{"formula": "monoclinic RbTlIn2Cl4", "sg": "P2/m", "xc": "optB88-vdW", "remark": "doubtful", "hole mass (harmonic mean over directions) [m_e]": 0.433}
{"formula": "rhombohedral bismuth telluride", "sg": "R3m", "case": "isolated sheet, 3 layers", "xc": "LDA", "hole mass (harmonic mean over directions) [m_e]": 0.209}
{"formula": "cubic Y3ScRh4Te4", "sg": "P-43m", "xc": "SCAN", "hole mass (harmonic mean over directions) [m_e]": 0.134}
{"formula": "monoclinic Mg2AgInS4", "sg": "Cm", "xc": "PBEsol", "remark": "doubtful", "hole mass (harmonic mean over directions) [m_e]": 0.816}